DFT results

With DD-PBE0 on HSE06 geometries, we obtain for B on Si's site next to Pt on Si's site in diamond cubic Si [Fd-3m] (charge 0, spin 1/2, about C3v symmetry, nucleus: Si with 1 B at 2.07 Å and 3 Si at 2.38 to 2.40 Å, 2.07 Å from the atom with the most spin, mean of 3 alike) (remark: rough, as it's sensitive to the k-mesh; the isotropic part lacks core polarization) an isotropic ²⁹Si hyperfine coupling a of 10.6 MHz and an axial ²⁹Si hyperfine coupling b (A∥ = a + 2b) of 0.46 MHz.
Calculations on the B(C) defect in 4H-CSi (4H polytype, charge 0, spin 1/2, on the quasi-cubic site of C, about C1 symmetry, nucleus: Si with 3 C at 1.87 to 1.90 Å and 1 B at 1.99 Å, 1.99 Å from the atom with the most spin) with PBEsol on HSE06 geometries (remark: the isotropic part lacks core polarization) yield an isotropic ²⁹Si hyperfine coupling a of -24.0 MHz and an axial ²⁹Si hyperfine coupling b (A∥ = a + 2b) of -13.8 MHz.